First-principles data

Calculations on Ba₂V₃PF₂₄ (P1, #1) with HSE06 yield an average volume per atom of 16.1 Å³/atom. Calculations on GaMn₂Si (P4/mmm, #123) with r²SCAN yield a largest atom-resolved magnetic moment of 3.07 μB, a saturation magnetisation μ_0M_s of 0.00 T, an abs((N_↑ − N_↓)/(N_↑ + N_↓)) at E_F of 0.00 % and a FM stabilisation energy against the most favourable competing order of -70 meV per magnetic atom.